Computed values

rev-vdW-DF2 predicts that the elementary step Al(CH3CH(CH2)CH3)F2* → CH3CH(CH2)CH3* + AlF2* on NiAl(100) with Al termination (remark: this method missed its lab check) has an E_a from the adsorbed reactant of 0.71 eV and a saddle-point energy with respect to the gaseous reactant of -1.93 eV.

r2SCAN ΔSCF on HSE06 geometries gives an O atom (bonded to 1 Al at 1.82 Å and 2 Zr at 2.09 to 2.11 Å; 0.2 Å from the defect's centre; at the interface) at an O vacancy (charge +1; spin moment 1 μB; 0.1 Å into the amorphous Al2O3 from the interface) in a stack of ZrO2 on Al2O3 (both amorphous) (remark: atoms' shifts narrowly missed their lab check; one small model of the interface; the mean of any spin-split line; atoms move off their sites; the defect has rebonded away from its first site) a ΔE_B(O 1s) referenced to the average line position inside the a-ZrO2 layer without the defect of 0.76 eV.

HSE06 on r2SCAN geometries gives a Ga atom (bonded to 5 O; 2.14 Å from the defect) at an O vacancy (charge +2; the missing O was bonded to 3 Ga; nearest metals Ga at 1.8 Å, Ga at 2.1 Å, Ga at 2.4 Å, Ga at 2.8 Å and Ga at 3.3 Å) in Ga2O3 (amorphous) (remark: such values missed their lab check; a learned potential made the glass; the structure isn't a minimum in HSE06; includes a lasting rearrangement of the glass) a ⁷¹Ga quadrupolar coupling constant C_Q of 13.1 MHz.

ωB97M-V/SMD//B3LYP-D4 predicts that the first intermediate in the aqueous cleavage of the Si-H bond of SiF3-H by water (helped by NH3) (3 further explicit waters, etchant at 1 mol/L, associative path; at this point: adduct) has a bond order (Wiberg) of the Si–H linkage to the departing fragment of 0.83, an IAO charge on the central Si atom of 1.75 e, an IAO-derived partial atomic charge on the H being displaced of -0.24 e and a Wiberg bond order of the new Si–O bond of 0.70.

r2SCAN predicts that crystalline GaP (F-43m) containing 6.25 Ge_P impurities per hundred P sites (1.5×10²¹ cm⁻³) (periodic charge-neutral doping, pristine r2SCAN lattice constants, SOC not included) (remark: not checked against measurements) has an E_V − E_F of 0.276 eV and a height of the conduction-band minimum (CBM) above the Fermi energy of 1.903 eV.

r2SCAN on HSE06 geometries gives Bi on Zr's site in monoclinic ZrO2 in P21/c (charge 0, spin 1/2, about C1 symmetry, nucleus: O with 3 Zr at 2.13 to 2.26 Å and 1 Bi at 2.35 Å, 2.35 Å from the atom with the most spin) (remark: this charge is never the stable one) an e²qQ/h for ¹⁷O of -2.05 MHz and a spin density integrated over the atom's Voronoi cell of 0.061 electrons.

HSE06-D3(BJ)//r2SCAN+rVV10 with a ωB97M-V cluster correction predicts that the reaction O-Si(OEt)3* + H2 → O-SiH(OEt)2* + EtOH (co-reactant's ligand exchange; following O-H* + Si(OEt)4 → O-Si(OEt)3* + EtOH; the grafted Si is bonded to one O of the surface) on SiO2(101) (α-cristobalite, 4.9 single silanols/nm²) (simulation cell of area 1.63 nm²) (remark: r2SCAN+rVV10 missed its lab check on barriers) has an energy barrier relative to the adsorbed reactants of 2.22 eV, a saddle-point energy relative to the reactant asymptote of 2.15 eV, a reverse barrier from the adsorbed products of 1.38 eV and an overall kinetic barrier (largest E_later − E_earlier over all pairs of states, counting desorption) of 2.22 eV.

detailed balance with unit sticking on rev-vdW-DF2 gives Si-terminated HfSi(210) (lattice constants b < c < a) with adsorbed C2H4 (remark: this method missed its lab check on binding energies) a log10 of the desorption rate constant in s⁻¹ at 200 °C of 7.2, a log10 of the desorption rate constant in s⁻¹ at 300 °C of 8.6 and a log10 of the desorption rate constant in s⁻¹ at 400 °C of 9.5.